Within HSE, ordered ZrS1.5Se0.5 [No. 156] is found to have a computed widest gap in the density of states around EF of 1.087 eV and a computed highest occupied to lowest unoccupied eigenvalue gap of 1.087 eV.